Calculated properties

Task: estimate the r2SCAN meta-GGA result for an In atom (with a share of the trapped electrons; neighbours O at 2.07, 2.09 and 2.26 Å; nearest metal Ga at 2.63 Å; 3.97 Å from the defect) at interstitial H (charge -1; as a hydroxyl; nearest metals Ga at 2.2 Å, Ga at 2.3 Å, Ga at 2.6 Å, Zn at 2.7 Å and Ga at 2.8 Å) in amorphous phase of InGaZnO4 (270 K/ps quench) (remark: such values missed their lab check, which had only other elements; a learned potential made the glass; metals trap two of the electrons, and in HSE06 such forms are almost never as stable as charge +1; includes a lasting rearrangement of the glass; the sign means little, as η is near 1).
Answer: ¹¹⁵In NQCC (C_Q) 416 MHz and quadrupole asymmetry parameter η 0.92

Q: What does r²SCAN+rVV10//rev-vdW-DF2 give for the reaction MoO(OH)Cl2* → MoO2Cl2* + H* on Mo(111) (remark: the same calculation in rev-vdW-DF2 missed its lab check)?
A: The forward activation barrier from the adsorbed reactant is 1.02 eV.

Task: estimate the r²SCAN+rVV10 result for ZnCl2 on α-cristobalite SiO2(101) with 4.9 single silanols per nm² (intact molecule, surface coverage 0.61 nm^-2).
Answer: net charge of the adsorbed species by Bader partitioning -0.02 e and vacuum energy level shift on adsorption 0.61 eV

Q: What does PBEsol ΔSCF on r²SCAN geometries give for a defect pair of a Si-on-Hf substitution and a Si-on-Hf substitution in ordered Hf0.5Zr0.5O2 (space group No. 7) (polar orthorhombic phase, Hf and Zr in alternate (001) planes, charge 0, atom: Si with 5 O at 1.70 to 1.87 Å, part of the defect) (remark: such values missed their lab check; the frozen core may make Si's shifts 10 to 20% too large)?
A: The Si 2p core-level binding energy shift relative to substitutional Si on the Hf site in charge state 0 is -0.21 eV.

Q: What does detailed balance with unit sticking on r²SCAN+rVV10//rev-vdW-DF2 give for Ir(111) with adsorbed cyclo-CH2CH2CH2CH2CHCH (remark: the same calculation in rev-vdW-DF2 missed its lab check on binding energies)?
A: The log10(k_des/s⁻¹) at 200 °C is -0.6, the log10(k_des/s⁻¹) at 300 °C is 2.7 and the log10(k_des/s⁻¹) at 400 °C is 4.9.

Task: estimate the GGA-PBEsol result for a single Pd adatom on bare monoclinic HfO2(-111) (unreacted with the surface) (remark: the same calculation in r2SCAN+rVV10 missed its lab check).
Answer: adatom adsorption energy vs. free atom, sign chosen so that positive means bound 2.31 eV

Q: What does PBE0-D3(BJ) give for gaseous WHF3?
A: The W-H bond length (central atom to ligand) is 1.665 angstrom, the W-F bond length (central atom to ligand) is 1.855 angstrom, the IAO net atomic charge on the central tungsten atom is 1.57 e and the Bader charge of the central W atom is 2.24 e.

Q: What does r2SCAN meta-GGA give for interstitial Cl in RuSi (space group No. 221)?
A: The relaxation volume in a 216-site supercell is 28.1 Å3, the distance from the point-defect atom to the closest silicon atom is 2.11 angstrom and the Bader charge on the Cl point-defect atom is -1.09 e.

Task: estimate the CCSD(T)//ωB97X-D3(BJ) result for the gas-phase ion-pair formation e⁻ + BCl3(NHMe2) → BCl2(NHMe2)⁺ + Cl⁻ + e⁻ (remark: not checked against measurements).
Answer: thermochemical threshold at 0 K 6.68 eV

Q: What does HISS give for a regular Si-Si bond near the nitrogen-incorporated SiO2/Si(001) interface (1.2 Å into the Si from interface 1, total charge 0, reaction: Si-Si + H2O → Si-OH + H-Si) (remark: one path at one site in one model; not checked against measurements)?
A: The forward activation energy is 2.33 eV, the activation energy for the reverse reaction, E_a,r is 1.67 eV and the reaction energy (negative = exothermic) is 0.66 eV.

Q: What does LAK on r²SCAN geometries give for a Zn atom (neighbours O at 1.97, 1.98, 2.07 and 2.07 Å; nearest metal Zn at 3.04 Å; 2.32 Å from the defect) at an O vacancy (charge +1; the missing O was bonded to 1 In, 1 Ga and 2 Zn; nearest metals Ga at 1.6 Å, Zn at 1.9 Å, Zn at 2.3 Å, In at 2.7 Å and Ga at 3.5 Å) in In-Ga-Zn oxide (amorphous, 1:3:2 metal atomic ratio) (remark: a learned potential made the glass; this form is never the stable one in HSE06)?
A: The spin-up minus spin-down s-electron count in the atomic PAW sphere is -0.002 electrons, the p-orbital spin population in the atom's PAW sphere is -0.001 electrons and the d-projected spin population within the atomic PAW sphere is 0.003 electrons.

Q: What does r²SCAN ΔSCF on r²SCAN+rVV10 geometries give for a C atom (bonded to 2 O and C) of intact adsorbed acetic acid on Al2O3 (amorphous, 7.2 surface OH per nm²) (surface concentration Γ = 0.90 nm⁻²) (remark: one small patch, and a learned potential made the glass; the surface is metastable, as it has a lower form; less sure, as electrons probably drifted into a level that the hole pulls down)?
A: The binding energy E_b of the carbon 1s level with respect to the vacuum level of the surface without adsorbates (calibrated to one measured line) is 295.17 eV.

Task: estimate the r²SCAN ΔSCF on r²SCAN+rVV10 geometries result for a surface Ru atom (bonded to H and 9 Ru, and to Si of the adsorbate; 1.1 Å below the adsorbate-free surface's top heavy atom) beside reacted SiHCl3 (split into Cl2Si (on O and Ru), H (on Ru) and Cl (on Ru)) on Ru(0001), with a quarter layer of O in hcp hollows (2×2) (coverage 0.99 per nm²) (remark: its lab check passed, but had no case like this; other products may be lower).
Answer: Ru 3d5/2 core-level binding energy relative to E_F (calibrated against one experimental peak) 279.75 eV, Ru 3d5/2 binding energy shift relative to the substrate peak -0.25 eV, initial-state term of ΔE_B(Ru 3d5/2) relative to the substrate line -0.31 eV and ΔBE_final(Ru 3d5/2) vs. substrate peak 0.06 eV

Q: What does rev-vdW-DF2 give for the band of the bend of SiH bonded to three Si (4 modes per cell) at the reacting site before the step AsH3(g) → AsH2* + H* (at two bonded surface atoms (bare Si and bare Si)) on Si(110) slab with H atoms on the remaining surface sites (1.3 nm² surface cell) (remark: not checked against measurements)?
A: The infrared intensity per cell for polarization perpendicular to the surface is 2.2 km/mol.

Q: What does RPBE//r²SCAN+rVV10 give for the reaction Ga* + F* + Sn(acac)2(g) → Ga(acac)* + SnF(acac)(g) at a top Ga atom (originally bonded to 5 F) on GaF3(01-12) at its fivefold site (2.01 nm² cell) (remark: not checked against measurements)?
A: The reaction energy of the ligand uptake step is -0.74 eV.

Q: What does r²SCAN+rVV10//rev-vdW-DF2 give for CH3CH2CH2CH3 adsorbed on Si-terminated ZrSi2(021) (axes c < a < b) (remark: the same calculation in rev-vdW-DF2 missed its lab check)?
A: The E_ads (negative if bound) is -0.36 eV and the formation energy w.r.t. CH4(g) + H2(g) is 1.85 eV.

Task: estimate the B2GP-PLYP-D3(BJ)//ωB97X-D3(BJ) result for the gas-phase dissociative ionization e⁻ + AlH2(NHtBu) → AlH(NHtBu)⁺ + H + 2 e⁻ (remark: not checked against measurements).
Answer: thermochemical threshold at 0 K 9.74 eV

Task: estimate the r²SCAN with HSE06 band edges result for a F-on-O substitution in sinoite (Si2ON2) (best-case growth conditions for incorporation, μ_F = -4.32 eV and μ_O = -4.66 eV with the elemental standard states as zero) (remark: not checked against measurements).
Answer: defect formation energy at the valence band maximum (q = +1) -1.83 eV, defect formation energy at the valence band maximum (q = 0) 2.70 eV, defect formation energy at the valence band maximum (q = -1) 5.90 eV and ΔH_f (E_F = E_VBM + E_g/2) 1.48 eV

Task: estimate the HISS result for O interstitial in amorphous In-Zn-O (In:Zn = 1:5) (at a site where it rests at charge 0 as a peroxide ion, with O bonded to Zn at 1.99 Å, In at 2.21 Å, and O bonded to Zn at 2.03 Å, In at 2.20 Å, In at 2.47 Å, Fermi level at the conduction band minimum, against ½O2) (remark: a learned potential made the glass; not checked against measurements, and a related check on crystals missed; a single hole may be bound too weakly; one site in one model; includes a lasting rearrangement of the glass).
Answer: defect formation energy, q = -1 0.10 eV

Q: What does r²SCAN + T-matrix and Boltzmann transport give for interstitial B in β-Si3N4 (space group P63/m) (charge +1, no free-carrier scattering, 1e20 defects/cm³, averaged over directions) (remark: this method missed its lab check on dopants that give free carriers; the defect's scattering is probably a little low; this method makes the pure crystal's conductivity far too high)?
A: The κ_ph at T = 200 K is 164 W/mK, the κ_ph at T = 400 K is 83.6 W/mK and the κ_ph at T = 600 K is 57.5 W/mK.

Q: What does binary-encounter-Bethe (BEB) theory on Hartree-Fock orbitals with an ωB97M-V threshold give for gaseous RhF(OH) (name: fluoro(hydroxo)rhodium) (remark: not checked against measurements; Hartree-Fock's electronic state may differ from DFT's)?
A: The Maxwell-averaged electron ionisation rate coefficient ⟨σv⟩ at T_e = 2 eV is 7.5e-17 m³/s, the Maxwell-averaged electron ionisation rate coefficient ⟨σv⟩ at T_e = 3 eV is 7.7e-16 m³/s, the Maxwell-averaged electron ionisation rate coefficient ⟨σv⟩ at T_e = 5 eV is 6.2e-15 m³/s and the Maxwell-averaged electron ionisation rate coefficient ⟨σv⟩ at T_e = 10 eV is 3.9e-14 m³/s.

Task: estimate the r²SCAN+rVV10 result for the reaction MoOCl4 → MoOCl3* + Cl* (dissociative adsorption) on Co(0001) surface, no adsorbates or surface termination groups (0.84 nm² supercell).
Answer: Bader atomic charge Q(Mo) of the reacting atom in the transition-state structure 1.53 e and Bader atomic charge Q(Cl) of the reacting atom in the transition-state structure -0.56 e

Task: estimate the PBEsol + defect scattering theory result for a Nb-on-Al substitution in AlNi (space group No. 221) (remark: not checked against measurements).
Answer: residual resistivity per atomic percent in the dilute limit 11.3 μΩ cm per at.%

Q: What does ωB97M-V/SMD//B3LYP-D4 give for the cleavage of the Ge–O bond by aqueous HF2⁻ in the Ge(OH)F2-OGe(OH)3 cluster model of GeO2 (3 additional explicit H₂O, etchant at 1 mol L⁻¹, associative reaction path) (remark: this method missed its lab check; the change with temperature is unreliable)?
A: The Gibbs free energy of activation ΔG‡ at 80 °C for the greatest climb from the reactants or any previously reached minimum (whether or not on the path) is 39.2 kJ/mol and the log10(k_Eyring/s⁻¹) per bond at 80 °C with 1 mol/L etchant is 7.1.